First-principles data

Compound  Case  Functional  Remark  Shortest Si–N bond length [Å]  Longest Si–N bond length [Å]  Surface–adsorbate Si–C bond length [Å]  Surface–adsorbate Si–Mg bond length [Å]
bare β-Si3N4 (0001) surface  surface Si atom (bonded to 3 N, and to C and Mg of the adsorbate; 0.2 Å below the adsorbate-free surface's top heavy atom) beside reacted MgCp2 (split into C5H5Mg (on N and Si) and C5H5 (on Si)), adsorption density 0.67 nm⁻²  r2SCAN+rVV10  the surface is metastable, as it has a lower form; other products may be lower  1.73  1.77  1.99  2.77